{"compound": "Au6SnBi", "space_group": "Pmm2", "method": "r2SCAN meta-GGA", "plasma frequency [eV]": 5.17, "rms Fermi velocity [×10⁵ m/s]": 7.90, "resistivity times mean free path [×10⁻¹⁶ Ω m²]": 15.7, "lowest plasma frequency [eV]": 4.58, "highest plasma frequency [eV]": 5.79, "resistivity times mean free path along best axis [×10⁻¹⁶ Ω m²]": 13.4}
{"compound": "orthorhombic Ag2CuI3", "space_group": "#36", "method": "r²SCAN+rVV10", "volume [Å³ per atom]": 32}